Calculated properties

formula & system & theory & remark & result \\
\hline
reaction Ru(Me-amd)2(CO)2* → Ru(Me-amd)(CO)2* + Me-amd* on Ru(10-15) precovered with 5.9 CH3 per nm² & 1.69 nm² cell, Me-amd: N,N'-dimethylacetamidinate & harmonic transition-state theory on r²SCAN+rVV10//rev-vdW-DF2 & the same calculation in rev-vdW-DF2 missed its lab check on clean surfaces' barriers; the layer rearranges into a higher form than its reference, and a lower one may exist; the search may have missed a lower arrangement of the layer; may be too fast, as any rise to the separated fragments isn't counted & log10 of the forward rate constant in s⁻¹ at 200 °C 12.5; log10 of the forward rate constant in s⁻¹ at 300 °C 12.7; log10 of the forward rate constant in s⁻¹ at 400 °C 12.8; log₁₀ of the reaction probability per gas-surface collision at 300 °C, without blocking by the layer 0.0 \\
the reaction CH3CH2I* → CH2CH2I* + H* on Ir(111) precovered with 2.9 CH2CHCH2 per nm² & 1.03 nm² cell & harmonic transition-state theory on r²SCAN+rVV10//rev-vdW-DF2 & the same calculation in rev-vdW-DF2 missed its lab check on clean surfaces' barriers; the layer rearranges into a higher form than its reference, and a lower one may exist; further bonds break past the saddle & log10 of the forward rate constant in s⁻¹ at 200 °C 10.2; log10 of the forward rate constant in s⁻¹ at 300 °C 10.7; log10 of the forward rate constant in s⁻¹ at 400 °C 11.0; base-10 logarithm of the per-site reverse rate constant in s⁻¹ at 300 °C and unit coverages 10.0 \\
CH$_3$CH$_2$OH(ads) → CH$_3$CH$_2$O(ads) + H(ads) on Mo(110) at a N(CH$_3$)$_2$ precoverage of 4.5 nm⁻² & A = 1.12 nm² & harmonic transition-state theory on r²SCAN+rVV10//rev-vdW-DF2 & the same calculation in rev-vdW-DF2 missed its lab check on clean surfaces' barriers; the layer rearranges into a higher form than its reference, and a lower one may exist & log10 of the forward rate constant in s⁻¹ at 200 °C 11.3; log10 of the forward rate constant in s⁻¹ at 300 °C 11.4; log10 of the forward rate constant in s⁻¹ at 400 °C 11.6; base-10 logarithm of the per-site reverse rate constant in s⁻¹ at 300 °C and unit coverages -3.3 \\
reaction RhCp(CO)2* + O* → Rh(CO)2* + cyclo[CH(O)CHCHCHCH]* on Rh(211) precovered with 7.9 O per nm² & A = 1.78 nm² & harmonic transition-state theory on RPBE//rev-vdW-DF2 & the layer rearranges into a higher form than its reference, and a lower one may exist; an adsorbate's ring lies on the surface, and has nearly left its metal; may be too fast, as any rise to the separated fragments isn't counted & log10 of the forward rate constant in s⁻¹ at 200 °C, per site at unit coverages -5.1; log10 of the forward rate constant in s⁻¹ at 300 °C, per site at unit coverages -1.9; log10 of the forward rate constant in s⁻¹ at 400 °C, per site at unit coverages 0.3 \\